Within HSE06-D3(BJ)//r2SCAN+rVV10 with a ωB97M-V cluster correction, the etch step (*C)3CH + H2O(g) → (*C)3C(OH) + H2(g) (H2O replacing H) on diamond(111), with one H on each top C atom (0.88 nm² cell) (remark: not checked against measurements) is found to have an adsorption energy before reaction (negative if bound) of -0.10 eV, a reaction energy (from the separated reactants to the separated products) of 0.91 eV, a reaction energy (from the separated reactants to the adsorbed products, before desorption) of 0.85 eV and a desorption energy of the gaseous product of 0.06 eV.
Within HSE06 hybrid DFT, molecular H2 at an interstitial site in a-In-Zn-O (In:Zn atomic ratio 2:1) (avg. of sites next to voids, E_C − E_F = 0, ref. H2(g)) (remark: a learned potential made the glass; not checked against measurements) is found to have a formation energy (charge 0, where H2 splits as it settles) of -0.20 eV and a formation energy (charge 0, where H2 stays whole) of 0.36 eV.
a rock-salt MgO supercell with 4 of its 16 Mg atoms replaced by Be (disorder represented by one quasirandom cell (P1), (111) film with both in-plane strains at +1%) was studied in r2SCAN+rVV10 (remark: not checked against measurements; for one orientation of the dopants), where its mean bond length of Be equals 1.593 Å, its shortest bond of Be equals 1.546 Å, its effective coordination number of Be equals 2.9, its largest displacement of Be from its ideal site equals 1.00 Å, its mean bond length of Mg equals 2.089 Å and its shortest bond of Mg equals 1.972 Å.
Within r2SCAN meta-GGA, B on Si's site next to S on Si's site in diamond cubic Si in Fd-3m (charge +1, C3v symmetry, local vibrational mode: the only one, 2-fold degenerate) is found to have a harmonic wavenumber of 690 cm-1, a harmonic wavenumber (64-site cell, one k-point) of 693 cm-1 and a harmonic wavenumber (¹⁰B in place of ¹¹B at the defect's B) of 717 cm-1.
A surface O atom (bonded to 3 Ti, and to B of the adsorbate; 0.2 Å above the adsorbate-free surface's top heavy atom) beside intact adsorbed BCl3 on TiN(111) with a complete O monolayer at the would-be N positions and 1/3 ML of H bound to O (adsorbate coverage of 1.08 per nm²) was studied in PBEsol ΔSCF on r2SCAN+rVV10 geometries (remark: its lab check passed, but had no case like this; an idealized termination), where its core-level O 1s binding energy (from the Fermi level, calibrated to one measured line) equals 531.77 eV.
wurtzite AlN:Mg,Hf (12.5 cation% Mg, 12.5 cation% Hf, substituted as whole cation columns along c) (Al36Mg6Hf6N48 supercell, cell relaxed to zero stress, no domain walls) was studied in r2SCAN meta-GGA (remark: not checked against measurements), where its piezoelectric constant e33 equals 1.99 C/m², its piezoelectric constant e31 equals -0.70 C/m², its piezoelectric constant e15 equals -0.26 C/m² and its piezoelectric constant e31,f of a clamped film equals -1.48 C/m².
Within r2SCAN-D4//ωB97X-D3(BJ), MoBr⁻ formation by electron attachment to gas-phase MoBr2 with loss of a neutral bromine atom (remark: not checked against measurements) is found to have a thermochemical threshold energy at 0 K of 2.06 eV.
Hf5CuSb3 in P63/mcm (structure optimized with r2SCAN) was studied in r2SCAN + Boltzmann transport with a constant mean free path (remark: this method missed its lab check; so anisotropic that a polycrystal's value can lie far from the mean), where its ordinary weak-field Hall coefficient at 295 K (negative if electron-like) (field along a) equals 3.95 ×10⁻¹⁰ m³/C, its ordinary weak-field Hall coefficient at 295 K (negative if electron-like) (field along c) equals -22.2 ×10⁻¹⁰ m³/C and its ordinary weak-field Hall coefficient at 295 K (negative if electron-like) (averaged over directions) equals -4.77 ×10⁻¹⁰ m³/C.